Simulation summary

r²SCAN+rVV10 predicts that a loss peak (mostly the O-H stretch of OH bonded to two Zn) in the infrared difference spectrum (after less before, reacting groups only, field normal to the surface, 20 cm-1 line width) of the step O-H* + HfCl4 → O-HfCl3* + HCl on InGaZnO4 (amorphous, surface OH: 6.9 nm⁻²) (simulation cell of 1.2 nm²) (remark: not checked against measurements; one small patch, and a learned potential made the glass; the product may have lower forms) has an infrared intensity lost (per cell, as that of one line of the same height) of 2.8 km/mol.

r²SCAN on HSE06 geometries gives barium incorporated on the hafnium sublattice neighboring tungsten incorporated on the hafnium sublattice in m-hafnium oxide (charge +1, spin 1/2, about C1 symmetry, nucleus: O with 3 Hf at 2.01 to 2.88 Å, 1 O at 2.03 Å and 1 Ba at 2.45 Å, 2.03 Å from the atom with the most spin) (remark: a lower, rearranged state exists) a quadrupole coupling eQVzz/h of ¹⁷O of -5.51 MHz and a net spin on the atom (in its Voronoi cell) of 0.405 electrons.